PbBr2 in Pnma (on the lattice of PbCl2) was studied in GW (G0W0 from r²SCAN), where its computed band gap equals 4.01 eV.

La3VSb5 (lanthanum vanadium antimonide) in #193 was studied in GGA-PBEsol, where its volume equals 26.3 Å³/atom.

CuGaTeS in #9 ((001) in-plane biaxial strain of -1%) was studied in GGA-PBEsol, where its computed smallest direct gap equals 0.615 eV.

MoV3O8 (molybdenum vanadium oxide) in #10 was studied in r²SCAN+rVV10, where its computed band gap equals 0.00 eV.

Within PET-OMat-S (machine-learned potential), Sn3Ni2 in P-3m1 is found to have an energy of formation of -0.06 eV/atom.

Within HSE, V3Se (vanadium selenide) in #121 (fixed V3S cell) is found to have a computed band gap of 0.00 eV.

SrTaAsO6 in P312 was studied in DFT-LDA (remark: doubtful: it includes the strain energy of another functional's geometry), where its energy of formation equals -2.65 eV/atom.

ScBiSe3 (scandium bismuth selenide) in #11 was studied in SevenNet-l3i5 (machine-learned potential), where its energy of formation equals -1.04 eV/atom.